Formula	Symmetry	Theory	Volume [Å3/atom]
Sr2PtCuSb2	P-6m2	r²SCAN+rVV10	26.4
SnGa₂ZnN₄	I4̄	hybrid DFT (HSE06)	12.3